Simulation summary

According to GAM, Be1 Br3 Tl1 [C2/m, monoclinic] (remark: doubtful: it includes the strain energy of another functional's geometry) has a formation energy of -0.9 eV/atom.